First-principles data

[r2SCAN+U] K3Ra2UO6 (C2/m): separation of the two highest valence bands in the VBM spin channel = 1.32 eV, energy distance to the opposite-spin VBM = 1.33 eV
[r2SCAN] Cd2MnS3 (Cm): separation of the two highest valence bands in the VBM spin channel = 0.01 eV
[r2SCAN] Mn2GaCr3Se8 (R-3m): separation of the two highest valence bands in the VBM spin channel = 0.00 eV
[r2SCAN] Li3SrCrN3 (R-3): separation of the two highest valence bands in the VBM spin channel = 0.06 eV
[r2SCAN+U] LiNiPO4 (lithium nickel phosphate) (Pnma): separation of the two highest valence bands in the VBM spin channel = 0.00 eV
[r2SCAN+rVV10] RbIn2NpBr6 (R3): separation of the two highest valence bands in the VBM spin channel = 0.11 eV, energy distance to the opposite-spin VBM = 0.84 eV
[r2SCAN+rVV10] Fr2NbBr5Cl (I4mm): separation of the two highest valence bands in the VBM spin channel = 1.57 eV
[r2SCAN+rVV10] Cs3Bi2PuTe6 (C2/m): separation of the two highest valence bands in the VBM spin channel = 0.07 eV, energy distance to the opposite-spin VBM = 0.52 eV
[r2SCAN] K2TcBr2F4 (C2/m): separation of the two highest valence bands in the VBM spin channel = 0.19 eV
[r2SCAN+U] BaYb2NiO5 (Immm): separation of the two highest valence bands in the VBM spin channel = 0.29 eV
[r2SCAN] K3Ca2RhO6 (C2/m): separation of the two highest valence bands in the VBM spin channel = 0.31 eV
[r2SCAN+U+rVV10] Rb2MnBr4 (I4/mmm): separation of the two highest valence bands in the VBM spin channel = 0.15 eV